- Hf3Sn2 (space group P4/mbm): r2SCAN elastic stiffness constant C33 162.3 GPa, elastic stiffness constant C44 85.47 GPa, Poisson's ratio (Voigt–Reuss–Hill average) 0.264, polycrystalline P-wave velocity 4.250 km/s, polycrystalline shear wave velocity 2.408 km/s, ΘD (elastic) 284.5 K